Relaxed structures from a DFT study of the Al vacancy at the As core of the 30° Shockley partial in AlAs (F-43m)

They can include metastable forms and reference structures, such as a clean host or a free molecule. Learned potentials proposed many of the starting structures, and made any amorphous part.

The defect in the dipole's cell (Al287As288, net moment 1 μB), relaxed in r2SCAN:
575
Lattice="21.4726 -19.6914 0.9582 20.3661 19.6914 -0.876 0 0 16.0645" pbc="T T T"
As 12.515 9.426 -0.373
Al 14.852 10.231 -0.25
Al 28.765 10.228 -0.316
As 17.206 6.139 -0.202
As 24.179 6.126 -0.17
Al 19.53 6.948 -0.168
Al 26.49 6.942 -0.228
As 19.512 9.407 -0.183
As 26.461 9.394 -0.232
Al 21.833 10.219 -0.177
As 14.886 12.698 -0.227
Al 24.161 13.488 -0.169
As 21.932 2.852 -0.087
Al 17.258 3.682 -0.133
Al 24.242 3.672 -0.113
As 21.843 12.679 -0.14
Al 17.222 13.51 -0.149
As 24.2 15.948 -0.087
As 17.299 15.972 -0.06
Al 22.047 0.398 0.033
Al 19.641 16.806 -0.03
Al 15.141 0.421 0.058
Al 26.905 -2.866 0.23
As 12.855 -0.438 0.152
Al 12.97 -2.906 0.262
As 29.343 -6.944 0.387
Al 10.726 -6.3 0.45
As 10.739 -3.883 0.431
As 31.694 -3.593 0.378
Al 31.672 -6.085 0.479
As 8.391 -7.025 0.588
Al 6.168 -2.994 0.667
Al 34.057 -2.851 0.818
As 6.512 -0.548 0.779
As 41.327 -0.424 1.087
Al 4.193 0.441 1.142
Al 39.027 0.418 1.132
As 34.274 -0.394 1.204
As 4.341 2.886 1.255
As 9.185 -0.625 1.391
Al 6.734 3.619 1.438
As 6.685 6.114 1.397
Al 34.588 3.769 1.469
As 34.597 6.21 1.506
Al 9.006 6.948 1.57
Al 11.35 10.271 1.614
As 11.365 2.883 1.691
As 32.267 3.04 1.664
As 13.693 6.142 1.713
Al 29.95 7.007 1.656
As 29.937 9.447 1.674
Al 13.714 3.676 1.79
Al 27.704 3.69 1.831
As 20.695 6.127 1.848
As 27.658 6.144 1.776
Al 23.012 6.94 1.838
Al 16.024 6.951 1.793
As 16.021 9.415 1.77
As 22.985 9.394 1.828
Al 18.349 10.227 1.824
Al 25.299 10.205 1.787
As 25.289 12.652 1.825
As 18.436 2.86 1.895
As 25.408 2.856 1.901
Al 20.755 3.672 1.908
As 18.373 12.689 1.86
Al 20.699 13.509 1.88
As 23.243 -0.423 2.043
As 30.123 -0.42 1.999
Al 18.567 0.408 2.05
Al 25.547 0.403 2.013
Al 11.492 0.466 2.004
As 20.767 15.969 1.967
Al 23.096 16.803 1.96
As 16.256 -0.413 2.092
Al 32.273 0.67 2.109
As 18.796 -16.812 2.208
Al 21.123 -15.992 2.183
As 21.07 -3.691 2.178
Al 16.406 -2.869 2.197
Al 23.387 -2.877 2.186
As 21.165 -13.529 2.253
Al 16.545 -12.682 2.305
Al 23.496 -12.719 2.276
As 23.503 -10.251 2.29
As 16.535 -10.228 2.325
Al 18.851 -9.418 2.285
Al 25.83 -9.432 2.335
As 18.819 -6.961 2.262
As 25.816 -6.966 2.301
Al 14.165 -6.155 2.334
Al 21.137 -6.149 2.25
As 14.106 -3.695 2.284
As 28.104 -3.68 2.28
Al 9.436 -2.99 2.31
Al 30.436 -2.853 2.33
Al 28.144 -6.146 2.372
As 30.501 -10.262 2.472
Al 11.889 -9.445 2.454
As 11.867 -6.998 2.478
As 32.846 -6.938 2.518
Al 7.224 -6.221 2.614
Al 35.192 -6.162 2.729
As 7.186 -3.787 2.711
As 35.255 -3.697 2.812
Al 37.616 -2.889 2.911
As 2.926 -0.433 3.03
Al 0.627 0.419 3.042
As 37.845 -0.431 3.113
Al 35.565 0.406 3.189
As 7.87 2.655 3.379
As 35.699 2.874 3.437
Al 33.439 7.004 3.534
Al 10.061 3.657 3.636
As 10.2 6.135 3.605
As 12.524 9.442 3.646
Al 31.112 3.838 3.679
As 31.106 6.261 3.662
Al 12.514 6.967 3.702
Al 28.774 10.239 3.698
As 14.908 2.862 3.832
As 28.866 2.875 3.838
As 17.198 6.13 3.816
As 24.183 6.131 3.844
Al 19.524 6.943 3.849
Al 26.492 6.956 3.789
As 19.51 9.403 3.835
As 26.467 9.407 3.785
Al 14.854 10.245 3.767
Al 21.831 10.221 3.841
As 14.879 12.712 3.793
Al 24.161 13.508 3.849
As 21.933 2.854 3.924
Al 17.245 3.669 3.884
Al 24.239 3.676 3.902
As 21.845 12.679 3.878
Al 17.214 13.515 3.869
As 24.219 15.96 3.94
As 19.768 -0.42 4.047
Al 14.976 0.411 4.034
Al 22.07 0.401 4.037
Al 28.959 0.412 3.999
As 17.276 15.977 3.963
Al 19.613 16.808 3.984
As 12.595 -0.409 4.103
As 26.677 -0.424 4.057
As 22.268 -16.812 4.184
Al 17.645 -15.984 4.23
Al 24.619 -16.012 4.228
As 17.587 -3.693 4.198
As 24.571 -3.696 4.217
Al 19.895 -2.875 4.174
As 17.685 -13.522 4.298
As 24.656 -13.538 4.282
Al 20.006 -12.705 4.266
Al 26.994 -12.717 4.344
As 20.009 -10.243 4.289
Al 15.375 -9.422 4.343
Al 22.333 -9.43 4.292
As 15.344 -6.969 4.325
As 22.307 -6.968 4.267
Al 24.632 -6.156 4.295
Al 17.653 -6.149 4.269
Al 12.889 -2.861 4.257
Al 26.893 -2.874 4.256
As 13.068 -10.249 4.429
As 27.003 -10.243 4.354
As 29.344 -6.941 4.406
As 10.577 -3.625 4.421
As 31.707 -3.601 4.399
Al 29.334 -9.421 4.458
Al 10.661 -6.121 4.456
Al 31.677 -6.094 4.497
As 8.386 -7.006 4.603
As 6.478 -0.354 4.67
Al 34.081 -2.872 4.818
Al 6.133 -2.764 4.765
Al 4.2 0.373 5.032
As 41.248 -0.419 5.095
Al 32.241 0.672 5.087
As 34.389 -0.431 5.191
Al 38.953 0.419 5.163
Al 6.698 3.69 5.235
As 4.321 2.861 5.258
As 6.67 6.163 5.409
Al 34.595 3.763 5.467
As 34.599 6.204 5.522
As 32.282 3.021 5.645
Al 9.002 6.96 5.571
Al 11.35 10.275 5.631
As 11.376 2.819 5.694
As 13.692 6.132 5.734
Al 29.945 7.015 5.691
As 29.936 9.453 5.692
Al 13.706 3.662 5.816
Al 27.692 3.696 5.837
As 27.653 6.149 5.791
Al 16.022 6.947 5.811
As 16.018 9.412 5.784
As 22.988 9.396 5.844
Al 18.346 10.224 5.84
Al 25.302 10.21 5.804
As 25.291 12.659 5.841
As 18.443 2.86 5.904
As 25.398 2.857 5.916
Al 20.761 3.672 5.922
As 20.7 6.128 5.862
Al 23.016 6.942 5.853
As 18.368 12.685 5.873
Al 20.691 13.508 5.891
Al 23.062 16.815 5.949
As 16.263 -0.415 6.012
As 30.23 -0.383 5.988
Al 18.573 0.406 6.02
Al 25.511 0.403 6.048
As 20.745 15.967 5.977
As 23.216 -0.426 6.068
As 18.77 -16.812 6.228
Al 21.098 -15.986 6.195
As 14.102 -3.7 6.238
As 21.065 -3.693 6.197
Al 16.402 -2.869 6.184
Al 23.381 -2.88 6.205
Al 11.585 0.412 6.234
As 21.156 -13.524 6.268
Al 16.545 -12.683 6.32
Al 23.487 -12.707 6.281
As 16.535 -10.23 6.344
As 23.5 -10.242 6.304
Al 18.851 -9.42 6.301
As 18.817 -6.962 6.28
As 25.819 -6.959 6.319
Al 14.167 -6.158 6.325
Al 21.134 -6.151 6.268
As 28.117 -3.667 6.296
Al 30.451 -2.827 6.342
Al 11.889 -9.446 6.432
Al 25.829 -9.426 6.351
As 11.867 -6.998 6.407
Al 28.149 -6.136 6.391
As 30.5 -10.252 6.494
As 32.843 -6.935 6.541
Al 7.226 -6.208 6.63
Al 9.506 -2.987 6.586
As 7.213 -3.77 6.703
Al 35.185 -6.149 6.753
As 35.233 -3.679 6.853
Al 37.592 -2.874 6.936
Al 7.277 0.414 6.855
As 2.854 -0.414 6.959
Al 0.579 0.425 7.024
As 9.483 -0.589 7.222
As 37.758 -0.411 7.156
Al 35.458 0.452 7.283
As 7.769 2.838 7.32
As 35.67 2.903 7.468
Al 33.433 7.005 7.549
Al 10.137 3.601 7.632
As 10.168 6.091 7.613
Al 31.11 3.759 7.687
As 31.118 6.203 7.665
Al 12.496 6.944 7.713
As 12.512 9.424 7.662
Al 28.766 10.231 7.713
As 14.955 2.866 7.841
As 28.845 2.885 7.842
As 17.213 6.144 7.831
Al 26.49 6.944 7.81
As 26.463 9.396 7.801
Al 14.847 10.234 7.78
As 14.877 12.702 7.805
As 21.932 2.852 7.944
Al 17.271 3.688 7.897
Al 24.241 3.672 7.924
As 24.18 6.127 7.863
Al 19.535 6.951 7.865
As 19.513 9.409 7.85
Al 21.833 10.222 7.856
As 21.836 12.679 7.891
Al 17.212 13.513 7.882
Al 24.15 13.499 7.859
As 24.172 15.954 7.939
As 26.709 -0.415 8.048
Al 15.206 0.421 8.048
Al 29.001 0.442 7.962
As 17.276 15.975 7.972
Al 19.61 16.81 7.997
As 12.961 -0.452 8.104
As 19.731 -0.416 8.063
Al 22.043 0.397 8.06
As 22.247 -16.806 8.191
Al 24.594 -15.989 8.19
As 17.569 -3.686 8.207
As 24.573 -3.691 8.231
Al 19.881 -2.871 8.187
Al 17.625 -15.981 8.252
As 17.679 -13.52 8.318
As 24.64 -13.523 8.291
Al 20 -12.702 8.283
As 20.008 -10.241 8.307
Al 22.331 -9.427 8.308
As 15.33 -6.963 8.335
As 22.307 -6.965 8.284
Al 24.631 -6.151 8.311
Al 17.643 -6.145 8.283
Al 12.993 -2.913 8.276
Al 26.896 -2.866 8.268
Al 26.975 -12.708 8.355
As 13.051 -10.235 8.436
As 26.998 -10.237 8.376
Al 15.366 -9.42 8.357
As 29.342 -6.94 8.426
As 10.764 -3.895 8.443
As 31.699 -3.594 8.42
Al 29.331 -9.419 8.477
Al 10.736 -6.304 8.467
Al 31.672 -6.083 8.516
As 8.398 -7.023 8.607
Al 6.103 -2.891 8.725
Al 34.059 -2.816 8.862
As 6.146 -0.424 8.86
Al 3.912 0.436 9.018
As 41.264 -0.418 9.11
Al 38.972 0.418 9.162
As 34.229 -0.369 9.253
As 4.244 2.883 9.262
Al 6.608 3.681 9.306
As 6.656 6.149 9.421
Al 34.555 3.757 9.511
As 34.592 6.204 9.541
Al 9 6.937 9.588
Al 11.346 10.269 9.647
As 11.434 2.826 9.691
As 32.248 3.016 9.674
As 13.702 6.144 9.743
Al 29.955 6.996 9.69
As 29.943 9.436 9.696
As 9.585 -0.616 9.751
Al 13.752 3.682 9.815
As 27.661 6.136 9.808
Al 16.031 6.957 9.824
As 16.021 9.419 9.8
Al 25.306 10.213 9.818
As 25.3 12.666 9.847
As 18.449 2.862 9.926
As 25.411 2.854 9.936
Al 20.765 3.675 9.942
Al 27.712 3.681 9.877
As 20.703 6.131 9.881
Al 23.019 6.944 9.872
As 22.991 9.4 9.86
Al 18.349 10.23 9.855
As 18.367 12.692 9.891
Al 20.691 13.51 9.908
As 30.087 -0.426 9.976
Al 11.769 0.408 10.041
As 20.743 15.97 9.995
Al 23.064 16.803 9.971
As 16.293 -0.413 10.109
As 23.231 -0.423 10.077
Al 18.593 0.409 10.079
Al 25.539 0.4 10.053
As 18.767 -16.812 10.24
Al 21.09 -15.983 10.206
As 21.062 -3.69 10.209
Al 16.427 -2.87 10.222
Al 23.38 -2.877 10.219
As 21.15 -13.522 10.286
Al 16.538 -12.684 10.34
Al 23.478 -12.707 10.299
As 23.493 -10.244 10.323
Al 18.848 -9.419 10.318
As 18.813 -6.96 10.294
As 25.808 -6.964 10.337
Al 21.132 -6.149 10.283
As 14.133 -3.709 10.3
As 28.093 -3.685 10.314
Al 32.227 0.664 10.339
As 16.531 -10.229 10.358
Al 25.821 -9.426 10.37
Al 14.179 -6.166 10.359
Al 28.137 -6.145 10.408
Al 9.556 -3.019 10.372
Al 30.417 -2.834 10.353
As 30.496 -10.27 10.507
Al 11.898 -9.464 10.477
As 11.886 -7.023 10.486
As 32.844 -6.939 10.554
Al 7.242 -6.216 10.628
As 7.254 -3.769 10.674
Al 7.5 0.426 10.717
Al 35.189 -6.155 10.764
As 35.252 -3.69 10.851
Al 37.611 -2.88 10.951
As 2.833 -0.426 11.038
Al 0.555 0.423 11.076
As 37.852 -0.426 11.171
Al 35.55 0.382 11.249
As 7.822 2.825 11.312
As 35.682 2.863 11.476
Al 10.187 3.594 11.636
As 10.181 6.082 11.626
Al 33.437 7.001 11.57
Al 31.146 3.822 11.716
As 31.108 6.251 11.696
Al 12.507 6.944 11.728
As 12.515 9.424 11.677
Al 28.782 10.218 11.72
As 17.206 6.136 11.846
Al 26.497 6.949 11.821
As 26.47 9.401 11.814
Al 14.849 10.238 11.798
As 14.878 12.706 11.824
As 14.936 2.861 11.862
As 28.89 2.858 11.869
Al 17.264 3.677 11.915
Al 24.246 3.672 11.938
As 24.187 6.128 11.878
Al 19.531 6.949 11.881
As 19.513 9.409 11.865
Al 21.835 10.224 11.871
As 21.848 12.685 11.904
Al 17.214 13.516 11.904
Al 24.167 13.501 11.871
As 24.222 15.964 11.944
Al 28.987 0.384 12.019
As 21.937 2.854 11.961
As 17.282 15.979 12
Al 19.622 16.81 12.025
As 19.767 -0.417 12.096
As 26.684 -0.422 12.091
Al 15.079 0.411 12.086
Al 22.073 0.4 12.081
As 22.233 -16.808 12.21
Al 24.569 -15.982 12.227
As 17.589 -3.689 12.238
Al 19.897 -2.872 12.211
As 12.759 -0.437 12.161
Al 17.623 -15.989 12.268
As 17.679 -13.525 12.335
As 24.635 -13.521 12.313
Al 20 -12.707 12.305
As 20.004 -10.243 12.326
Al 22.328 -9.43 12.33
As 22.302 -6.968 12.302
Al 24.626 -6.154 12.331
Al 17.654 -6.146 12.305
As 24.565 -3.695 12.25
Al 12.958 -2.891 12.295
Al 26.887 -2.87 12.287
Al 26.971 -12.71 12.376
As 26.998 -10.24 12.389
Al 15.375 -9.421 12.379
As 15.344 -6.967 12.363
As 29.346 -6.941 12.437
As 10.665 -3.714 12.443
As 31.711 -3.583 12.424
As 13.069 -10.251 12.465
Al 29.333 -9.421 12.49
Al 10.698 -6.188 12.477
Al 31.676 -6.077 12.527
As 8.402 -7.029 12.611
Al 6.176 -2.912 12.721
As 6.406 -0.444 12.759
Al 34.094 -2.851 12.861
Al 32.292 0.663 12.936
Al 4.106 0.417 12.99
As 41.297 -0.42 13.185
Al 38.986 0.414 13.223
As 34.436 -0.438 13.284
As 4.285 2.872 13.26
Al 6.637 3.676 13.331
As 6.67 6.144 13.424
Al 34.583 3.763 13.505
As 34.602 6.208 13.559
Al 9.008 6.941 13.601
As 11.396 2.801 13.732
As 32.295 2.994 13.693
Al 29.952 7.007 13.723
As 29.937 9.448 13.727
Al 11.347 10.271 13.661
Al 13.729 3.663 13.838
As 13.692 6.13 13.763
As 27.659 6.14 13.823
Al 16.025 6.949 13.84
As 16.022 9.413 13.815
Al 25.3 10.2 13.832
As 18.443 2.86 13.943
Al 27.712 3.684 13.86
As 20.699 6.128 13.895
Al 23.016 6.939 13.884
As 22.986 9.393 13.874
Al 18.351 10.228 13.871
As 25.29 12.649 13.866
As 18.38 12.692 13.904
Al 20.707 13.515 13.923
As 30.285 -0.361 14.018
As 25.411 2.856 13.952
Al 20.761 3.671 13.957
As 20.784 15.98 14.008
Al 23.118 16.813 13.985
As 16.266 -0.414 14.104
As 23.23 -0.423 14.111
Al 18.578 0.406 14.081
Al 25.532 0.401 14.086
Al 21.103 -15.992 14.238
As 21.066 -3.691 14.235
Al 16.415 -2.87 14.235
Al 23.383 -2.877 14.24
Al 11.673 0.391 14.216
As 18.776 -16.813 14.262
As 21.157 -13.529 14.308
Al 23.486 -12.712 14.329
As 23.5 -10.246 14.342
Al 18.85 -9.417 14.338
As 18.816 -6.959 14.318
Al 21.134 -6.149 14.304
As 14.116 -3.702 14.305
As 28.12 -3.666 14.322
Al 16.544 -12.68 14.356
As 16.534 -10.226 14.381
Al 25.829 -9.43 14.39
As 25.82 -6.962 14.352
Al 14.172 -6.161 14.372
Al 28.149 -6.133 14.419
Al 30.448 -2.797 14.357
As 30.499 -10.268 14.519
Al 11.892 -9.454 14.473
As 11.873 -7.009 14.461
Al 9.547 -3.092 14.545
As 32.842 -6.937 14.568
Al 7.24 -6.27 14.642
As 7.246 -3.839 14.691
Al 35.188 -6.159 14.788
Al 7.431 0.447 14.814
As 35.245 -3.694 14.885
Al 37.603 -2.878 14.975
As 9.559 -0.681 14.976
As 3.074 -0.422 15.077
Al 0.709 0.408 15.106
As 37.805 -0.419 15.214
Al 35.516 0.451 15.301
As 7.784 2.844 15.36
As 35.689 2.903 15.498
As 10.17 6.101 15.644
Al 33.433 7.01 15.581
Al 10.15 3.617 15.662
Al 31.128 3.755 15.699
As 31.121 6.202 15.708
Al 12.5 6.947 15.745
As 14.932 2.865 15.884
As 28.861 2.886 15.881
Al 29.049 0.444 15.978
As 19.735 -0.417 16.113
As 26.747 -0.412 16.092
As 22.286 -16.818 16.228
Al 19.884 -2.872 16.228
Al 17.641 -15.98 16.289
Al 24.629 -16.011 16.264
As 24.658 -13.542 16.331
Al 20.006 -12.703 16.322
As 20.012 -10.241 16.341
Al 22.335 -9.428 16.346
As 22.312 -6.966 16.317
Al 24.636 -6.15 16.343
Al 17.643 -6.144 16.322
As 17.572 -3.686 16.256
As 24.581 -3.689 16.264
As 17.686 -13.519 16.351
Al 26.996 -12.736 16.408
As 27.006 -10.258 16.406
Al 15.364 -9.417 16.395
As 15.329 -6.96 16.383
As 13.049 -10.229 16.483
Al 29.334 -9.426 16.506
